{"formula": "CrNb5O6", "sg": "No. 123", "xc": "r²SCAN", "formation energy [eV/atom]": -2.14}
{"formula": "YPt7In2", "sg": "No. 139", "xc": "r²SCAN", "formation energy [eV/atom]": -0.54}
{"formula": "FeIn2Te4", "sg": "No. 8", "xc": "r²SCAN", "formation energy [eV/atom]": -0.31}
{"formula": "SbTe3", "sg": "No. 229", "xc": "r²SCAN+rVV10", "formation energy [eV/atom]": 0.04}
{"formula": "MnBr2", "sg": "No. 148", "xc": "r²SCAN+U+rVV10", "formation energy [eV/atom]": -1.22, "measured": "MnBr2 (P-3m1): formation enthalpy -92 kcal/mol (298 K, from Mn(s) and liquid Br2, evaluated from literature data)"}
{"formula": "NbCr4Al7", "sg": "No. 123", "xc": "r²SCAN", "formation energy [eV/atom]": -0.21}
{"formula": "Hf2N2S", "sg": "No. 164", "xc": "HSE06", "formation energy [eV/atom]": -1.86}
{"formula": "Ti3AuSb5", "sg": "No. 127", "xc": "r²SCAN+rVV10", "formation energy [eV/atom]": -0.33}